When tetragonal VMo2Ge2 (P4/mbm, No. 127) is calculated with r²SCAN, the calculated band-gap energy is 0.00 eV.

When full-Heusler Fe2TaAl is calculated with r²SCAN, the calculated band-gap energy is 0.73 eV.

We ran r2SCAN+rVV10 on monoclinic B2Sb (C2/m, No. 12) (spin polarization neglected) and found that its calculated band-gap energy is 0.80 eV.

When tetragonal BaO (P42/mnm, No. 136) is calculated with r²SCAN, the calculated band-gap energy is 1.97 eV. Experiment gives BaO (Fm-3m) a band gap of 4.2 eV (single crystal).

We ran DD-r2SCANH with spin-orbit coupling on monoclinic LiPaUO6 (C2/c, No. 15) and found that its calculated band-gap energy is 3.83 eV.

We ran r²SCAN on trigonal V3MnFe2 (P-3m1, No. 164) and found that its calculated band-gap energy is 0.00 eV.

When monoclinic Sr5GeP2 (C2/c, No. 15) is calculated with HSE06, the calculated band-gap energy is 0.36 eV.

When monoclinic CuMgGe3N5 (P21/c, No. 14) is calculated with r2SCAN+rVV10, the calculated band-gap energy is 1.32 eV.